| crystal | symmetry | functional | density [g/cm³] | energy above competing phases [meV/atom] | cohesive energy [eV/atom] |
|---|---|---|---|---|---|
| LiTaN2 | R-3m | r2SCAN+rVV10 | 8.70 | 48 | 6.14 |